First-principles data

Formula & Symmetry & Case & Method & Remark & Result \\
\hline
Mn$_2$Cd$_3$Te$_5$ & #166 & ε = +2.25% along [11-20], all other strain components zero & DFT (PBEsol) & not the ground state & magnetization M 0.91 μ_B/atom \\
ordered Ge$_{0.5}$Si$_{2.5}$N$_4$ & #6 & -1% axial strain in the [010] direction & r2SCAN meta-GGA & doubtful & m$_e$* 0.46 m₀ \\
Mo (molybdenum) & - & - & r2SCAN meta-GGA & - & average DOS within approximately ±0.2 eV of the Fermi level 0.570 states/eV per atom; mean Fermi speed 8.311 10⁵ m/s \\
SnMnSe$_3$ & #146 & ε = +2% along [0001], all other strain components zero & HSE06 hybrid DFT & - & theoretical E$_g$ 0.00 eV \\